* amorphous Si60Ca33Al7 oxynitride with 8% N: r2SCAN+rVV10 (remark: a learned potential made the glass) mass density 2.683 g cm⁻³, elastic modulus 71.956 GPa, average cation CN 4.657, average bond length d_avg 1.968 Å, E_form -2.984 eV/atom
* amorphous Sb16Te64Se20: r2SCAN+rVV10 (remark: a learned potential made the glass) mass density 5.64 g cm⁻³
* Ge11Te71Se18 glass: r2SCAN+rVV10 (remark: a learned potential made the glass; this method failed its lab check; its conductivities tend to be low) Allen-Feldman thermal conductivity at 100 K 0.121 W/mK, Allen-Feldman thermal conductivity at 150 K 0.125 W/mK, Allen-Feldman thermal conductivity at 200 K 0.127 W/mK, Allen-Feldman thermal conductivity at 250 K 0.127 W/mK, Allen-Feldman thermal conductivity at 400 K 0.128 W/mK, Allen-Feldman thermal conductivity at 500 K 0.128 W/mK
* Ge22Se78 glass: a learned potential mass density 3.934 g cm⁻³, number density of atoms 30.542 atoms/nm³, mean coordination number 2.442
* 75.4SiO2-9.3P2O5-15.3CaO glass (mol%): r2SCAN+rVV10 (remark: a learned potential made the glass) phonon heat capacity Cv(100 K) in the harmonic approximation 0.276 J/g·K, phonon heat capacity Cv(150 K) in the harmonic approximation 0.424 J/g·K, phonon heat capacity Cv(200 K) in the harmonic approximation 0.546 J/g·K, phonon heat capacity Cv(250 K) in the harmonic approximation 0.646 J/g·K, phonon heat capacity Cv(300 K) in the harmonic approximation 0.730 J/g·K, phonon heat capacity Cv(400 K) in the harmonic approximation 0.858 J/g·K
* Sb35Ge7Se58 glass: r2SCAN+rVV10 (remark: a learned potential made the glass; this method failed its lab check; its conductivities tend to be low) Allen-Feldman thermal conductivity at 600 K 0.165 W/mK
* amorphous Hf2Si2O5N2, Y on Hf's site: HSE06 (remark: this method failed its lab check in oxides; a learned potential made the glass) σ of ε(0/-1) − E_VBM over sites 0.23 eV
* Hf33.33O66.67 glass, substitutional selenium impurity at the hafnium site, mean over sites: HSE06 (remark: this method failed its lab check; a learned potential made the glass) transition level ε(2+/0) measured from the VBM 1.59 eV, transition level ε(2+/0) measured down from the CBM 4.07 eV
* 46B2O3-54CaO glass (mol%): r2SCAN+rVV10 (remark: a learned potential made the glass) phonon heat capacity Cv(500 K) in the harmonic approximation 1.05 J/g·K, phonon heat capacity Cv(600 K) in the harmonic approximation 1.11 J/g·K
* 82.3SiO2-13.5TiO2-4.2Al2O3 glass (mol%): r2SCAN+rVV10 (remark: a learned potential made the glass) mass density 2.34 g cm⁻³
* 50Ta2O5-16.4Ga2O3-27.6TiO2-6Nb2O5 glass (mol%): r2SCAN+rVV10 (remark: a learned potential made the glass) mean Born charge of Ga 3.36 e, mean Born charge of Nb 5.77 e, mean Born charge of O -2.44 e, mean Born charge of Ta 6.17 e, mean Born charge of Ti 5.04 e
* 37Y2O3-37SiO2-16.4TiO2-9.6HfO2 glass (mol%): r2SCAN+rVV10 (remark: a learned potential made the glass; this method failed its lab check; its conductivities tend to be low) thermal conductivity (Allen-Feldman, 300 K) 0.800 W/mK, Dth at 300 K 0.348 mm²/s